DFT results

crystal & symmetry & method & remark & result \\
\hline
K2AgBi & Cmcm & r2SCAN+rVV10 & - & 11 component of the elastic stiffness tensor in Voigt notation 38.3 GPa; 12 component of the elastic stiffness tensor in Voigt notation 8.9 GPa; 13 component of the elastic stiffness tensor in Voigt notation 6.1 GPa; 22 component of the elastic stiffness tensor in Voigt notation 35.4 GPa; 23 component of the elastic stiffness tensor in Voigt notation 18.6 GPa; 33 component of the elastic stiffness tensor in Voigt notation 31.9 GPa \\
CoBi$_{3}$ & P2$_{1}$/c & r2SCAN+rVV10 & - & 46 component of the elastic stiffness tensor in Voigt notation 7.0 GPa \\
YIrPtGe$_{2}$ & P4/nmm & r2SCAN & elastically unstable & 11 component of the elastic stiffness tensor in Voigt notation 202 GPa; 12 component of the elastic stiffness tensor in Voigt notation 110 GPa; 13 component of the elastic stiffness tensor in Voigt notation 149 GPa; 33 component of the elastic stiffness tensor in Voigt notation 229 GPa; 44 component of the elastic stiffness tensor in Voigt notation 41.6 GPa; 66 component of the elastic stiffness tensor in Voigt notation -10.1 GPa \\
SrRhSi$_{2}$ & Cmcm & r2SCAN & - & 44 component of the elastic stiffness tensor in Voigt notation 33.3 GPa; 55 component of the elastic stiffness tensor in Voigt notation 62.1 GPa; 66 component of the elastic stiffness tensor in Voigt notation 0.6 GPa \\
BaAg$_{2}$SnSe$_{2}$S$_{2}$ & C2 & r2SCAN+rVV10 & - & 44 component of the elastic stiffness tensor in Voigt notation 17.7 GPa; 55 component of the elastic stiffness tensor in Voigt notation 15.6 GPa; 66 component of the elastic stiffness tensor in Voigt notation 12.3 GPa; 15 component of the elastic stiffness tensor in Voigt notation -12.4 GPa; 25 component of the elastic stiffness tensor in Voigt notation -2.8 GPa; 35 component of the elastic stiffness tensor in Voigt notation -9.0 GPa \\
Pd$_{6}$PtGa$_{2}$ & Fmmm & r2SCAN & - & 11 component of the elastic stiffness tensor in Voigt notation 231 GPa; 12 component of the elastic stiffness tensor in Voigt notation 179 GPa; 13 component of the elastic stiffness tensor in Voigt notation 129 GPa; 22 component of the elastic stiffness tensor in Voigt notation 199 GPa; 23 component of the elastic stiffness tensor in Voigt notation 165 GPa; 33 component of the elastic stiffness tensor in Voigt notation 222 GPa \\
CaAgIn6 & Cmmm & r2SCAN & - & 44 component of the elastic stiffness tensor in Voigt notation 1.3 GPa; 55 component of the elastic stiffness tensor in Voigt notation 21.9 GPa; 66 component of the elastic stiffness tensor in Voigt notation 1.7 GPa \\
Mg4MnN4 & P-1 & r2SCAN & - & 44 component of the elastic stiffness tensor in Voigt notation 48.3 GPa; 55 component of the elastic stiffness tensor in Voigt notation 53.5 GPa; 66 component of the elastic stiffness tensor in Voigt notation 75.6 GPa; 14 component of the elastic stiffness tensor in Voigt notation -6.9 GPa; 15 component of the elastic stiffness tensor in Voigt notation -9.1 GPa; 16 component of the elastic stiffness tensor in Voigt notation -8.4 GPa \\
Ba(BrO$_{3}$)$_{2}$·H$_{2}$O & C2/c & r2SCAN & - & 44 component of the elastic stiffness tensor in Voigt notation 18.8 GPa; 55 component of the elastic stiffness tensor in Voigt notation 14.7 GPa; 66 component of the elastic stiffness tensor in Voigt notation 5.8 GPa; 15 component of the elastic stiffness tensor in Voigt notation 2.7 GPa; 25 component of the elastic stiffness tensor in Voigt notation -3.8 GPa; 35 component of the elastic stiffness tensor in Voigt notation 2.6 GPa \\
MnSiO3 & Pbcn & r2SCAN+U & - & 11 component of the elastic stiffness tensor in Voigt notation 168 GPa; 12 component of the elastic stiffness tensor in Voigt notation 78.0 GPa; 13 component of the elastic stiffness tensor in Voigt notation 52.5 GPa; 22 component of the elastic stiffness tensor in Voigt notation 113 GPa; 23 component of the elastic stiffness tensor in Voigt notation 55.4 GPa; 33 component of the elastic stiffness tensor in Voigt notation 209 GPa \\
NbVS$_{4}$ & Pm & r2SCAN+rVV10 & - & 44 component of the elastic stiffness tensor in Voigt notation 12.1 GPa; 55 component of the elastic stiffness tensor in Voigt notation 11.6 GPa; 66 component of the elastic stiffness tensor in Voigt notation 61.0 GPa; 15 component of the elastic stiffness tensor in Voigt notation -2.9 GPa; 25 component of the elastic stiffness tensor in Voigt notation 2.7 GPa; 35 component of the elastic stiffness tensor in Voigt notation 0.3 GPa \\
Cu$_{4}$Zn$_{3}$ & I4/mmm & r2SCAN & elastically unstable & 11 component of the elastic stiffness tensor in Voigt notation 134 GPa; 12 component of the elastic stiffness tensor in Voigt notation 139 GPa; 13 component of the elastic stiffness tensor in Voigt notation 128 GPa; 33 component of the elastic stiffness tensor in Voigt notation 145 GPa; 44 component of the elastic stiffness tensor in Voigt notation 90.5 GPa; 66 component of the elastic stiffness tensor in Voigt notation 103 GPa \\
Ag$_{3}$In(AsO$_{4}$)$_{2}$ & C2/m & r2SCAN & - & 46 component of the elastic stiffness tensor in Voigt notation 9.8 GPa \\
NdAsS & Pnma & r2SCAN & - & 11 component of the elastic stiffness tensor in Voigt notation 152 GPa; 12 component of the elastic stiffness tensor in Voigt notation 39.1 GPa; 13 component of the elastic stiffness tensor in Voigt notation 43.3 GPa; 22 component of the elastic stiffness tensor in Voigt notation 169 GPa; 23 component of the elastic stiffness tensor in Voigt notation 54.5 GPa; 33 component of the elastic stiffness tensor in Voigt notation 151 GPa \\
CoNi$_{3}$ & Imm2 & r2SCAN & - & 11 component of the elastic stiffness tensor in Voigt notation 392 GPa; 12 component of the elastic stiffness tensor in Voigt notation 129 GPa; 13 component of the elastic stiffness tensor in Voigt notation 151 GPa; 22 component of the elastic stiffness tensor in Voigt notation 397 GPa; 23 component of the elastic stiffness tensor in Voigt notation 143 GPa; 33 component of the elastic stiffness tensor in Voigt notation 363 GPa \\
CuSi & Immm & r2SCAN & - & 44 component of the elastic stiffness tensor in Voigt notation 37.3 GPa; 55 component of the elastic stiffness tensor in Voigt notation 53.2 GPa; 66 component of the elastic stiffness tensor in Voigt notation 74.4 GPa \\